Calculated properties

Compound  Symmetry  System  Functional  Remark  Electron effective mass [m_e]  lab value
β-beryllium oxide  -  -3% [100] uniaxial strain  PBEsol  -  0.59  -
trigonal InAl5P2As4  P3m1  ε_biax = -1.5% in the (0001) plane, all other strains zero  HLE17  doubtful  0.39  -
monoclinic Pb4SSe2Te  P2/m  -  r2SCAN  doubtful  0.16  -
monoclinic Sc2BiSbS6  Cm  -  HSE06+D3(BJ)  -  0.59  -
tetragonal Zn4O3S  I-42m  -  r2SCAN  -  0.18  -
C26H8I2F14N2O4  P-1  -  optB88-vdW  doubtful  3.48  -
rhombohedral MgCd4S3Se2  R3m  -  PBEsol  -  0.12  -
ZnGaF5  Immm  -  r2SCAN  -  0.45  -
Cs2YScSe4  P-3m1  on the lattice of Cs2YScS4  PBEsol  -  0.43  -
tetragonal LiBiO2  P4/nmm  -  TPSS  -  0.21  -
triclinic C4H8N10S8  P-1  -  vdW-DF3-opt2  doubtful  1.88  -
rhombohedral SrLa2PbO6  R-3  -  mBJ  -  0.86  -
trigonal BaSrPt2O6  P3m1  -  LDA  -  2.56  -
tetragonal HgMg4S5  I-4  +1.5% [110] uniaxial strain  r2SCAN  -  0.31  -
Ba2La2O5  P4/mmm  on the lattice of Ba2Y2O5  HSE06  -  0.65  -
SrPtO3  P6322  on the lattice of CaPtO3  LDA  doubtful  1.76  -
Na3Ba3As2Bi  P-62m  at 3 GPa  GLLB-SC  -  0.31  -
hexagonal close-packed argon  -  at p = 2 GPa  rVV10  -  0.48  Ar (solid, Fm-3m) at ambient pressure: electron mass = 0.5 m_e (from Wannier series of Xe impurity, impurity exciton spectra)
tetragonal AgSc4AlSe8  P-42m  +2.4% [100] uniaxial strain  r2SCAN  -  2.07  -
C5Cl3MnO5Sn  P21/c  -2% biaxial strain in the (001) plane  r²SCAN+rVV10  -  1.82  -
monoclinic C2H6O6  P21/c  at p = 3 GPa  LDA  -  3.88  -
pyrite-type SiN2  -  +1.2% [001] uniaxial strain  HSE06  -  0.60  -
GdSH  P-6m2  -  LDA (VWN)  -  0.73  -
cubic neon  Fm-3m  -  r²SCAN+D3(BJ)  -  0.76  Ne (solid, Fm-3m): electron mass = 0.5 m_e (from Wannier series of methyl iodide impurity, impurity absorption spectra)